Calculated properties

crystal, space group, theory, result, lab value
NiLiN, "P4/mmm, no. 123", r2SCAN+rVV10, largest atomic moment 0.64 μB; magnetisation 0.00 T; size of the spin polarisation at Fermi level 0.0 %; lead of parallel spins over the best other order -13 meV per magnetic atom, -
RbAlSe2, C2/c, r2SCAN, electronic permittivity 3.78, -
NbRh2B2, Imm2, r2SCAN, energy of formation -0.59 eV/atom, -
As2O2S, "I-4, no. 82", "the learned potential PET-MAD, at its own relaxed structure and not DFT's", volume by a learned potential 23.23 Å³ per atom; formation energy by a learned potential -0.856 eV per atom; energy above rivals by a learned potential 89 meV per atom, -
Ir3Rh4B4, "P-6m2, no. 187", "the learned potential PET-MAD, at its own relaxed structure and not DFT's", "volume in a learned potential, at its own relaxed structure 11.19 Å³ per atom; formation energy in a learned potential, at its own relaxed structures -0.144 eV per atom; energy above rivals in a learned potential, at its own relaxed structures 192 meV per atom", -
AlPdBa, "Pbcm, no. 57", "r2SCAN, from the optical spectrum", plasma energy of the free electrons 2.82 eV, -
wurtzite boron arsenide, "P63mc, no. 186", r2SCAN, density 5.21 g/cm³; energy above competing phases 30 meV/atom; cohesive energy 4.62 eV/atom, "BAs (zincblende, F-43m): density 5.22 g/cm³ (300 K)"
CaPdSn, Pnma, r2SCAN, "lowest plasma frequency of any direction 3.23 eV; highest plasma frequency of any direction 4.15 eV; root-mean-square Fermi velocity 5.99 10⁵ m/s; resistivity times mean free path 21.0 10⁻¹⁶ Ω m²; resistivity times mean free path, along the best axis 17.6 10⁻¹⁶ Ω m²; resistivity times mean free path, along the worst axis 30.9 10⁻¹⁶ Ω m²", -
AlCa2Si3, "Fmmm, no. 69", r2SCAN, density 2.49 g/cm³; energy above competing phases 68 meV/atom; cohesive energy 4.02 eV/atom; states at Fermi level 0.41 per eV per atom, -
ZnLa2Si3O10, "P-1, no. 2", "r2SCAN, of the electrons alone, at long wavelengths", refractive index 1.886; birefringence 0.078, -
CdSb-type zinc monoantimonide, -, r2SCAN, energy of formation -0.07 eV/atom, formation enthalpy -3.6 kcal/mol (298 K)
InCuGeSiAs4, "I-4, no. 82", r2SCAN, volume 22.8 Å³/atom, -
Th2PON, "P3m1, no. 156", r2SCAN, volume 19.4 Å³/atom, -
CdMg5As, "P4/mmm, no. 123", r2SCAN+rVV10, net moment 0.00 μB/atom, -
Cu3CsO2, "P-3m1, no. 164", DD-r2SCANH with spin-orbit coupling, excess of the least direct gap over the band gap by DD-r2SCANH 0.27 eV, -
AlTlO2, "Pna21, no. 33", "at 0 K, r2SCAN", largest clamped Pockels coefficient r 3.26 pm/V; largest clamped n³r 32.7 pm/V; clamped n³r over the permittivity along the field in the best direction 1.26 pm/V, -